Simulation summary

| Formula | Space group | Case | Theory | Remark | Electron affinity χ [eV] |
|---|---|---|---|---|---|
| InSb3Se2Te4 | Cm | (010) surface, 4.2 Å film | PBE | - | 3.68 |
| monoclinic ordered In0.6Ga0.4Sb | C2, #5 | (100) slab, 20.1 Å thin film | PBE | - | 4.05 |
| thortveitite-type In2Ge2O7 | C2/m | (110) surface, 10.6 Å film | PBEsol | - | 5.88 |
| Ga2TeSe | R3m | sheet, 3 layers | r2SCAN+rVV10 | doubtful | 4.70 |